Calculated properties

r²SCAN run on Ac3Cu4Si4 [Pmmn] finished: net magnetic moment = 0.00 μB per atom